Simulation summary

Formula & Space group & Theory & ε″ (interband, 3 eV) & ε″ (interband, 5 eV) \\
\hline
NdOs2 & P63/mmc & r²SCAN & 21 & 9.8 \\